Within MACE-MPA-0 (machine-learned potential), the (010) facet of Zr4CN3 (C2/m, No. 12) (4.8 Å film) is found to have a surface energy of 2.5 J/m².

The (100) facet of NbTiO4 (I-4m2, No. 119) (7.8 Å film) was studied in r2SCAN (remark: doubtful: it includes the strain energy of another functional's geometry), where its surface energy equals 0.8 J/m².

Within PBEsol, the (010) facet of WMo3 (Cmmm, No. 65) (4.4 Å film) is found to have a surface energy of 3.1 J/m².

Within PBE, the (001) surface of baddeleyite-type TiO2 (P21/c) (5.0 Å film) (remark: doubtful: the cells may differ in a second way, such as a distortion that only some of them made, so their differences needn't come from the stated change) is found to have a surface energy of 0.5 J/m². In the lab, TiO2 (rutile, P42/mnm) shows a mean surface energy of 2.2 J/m² (calorimetry).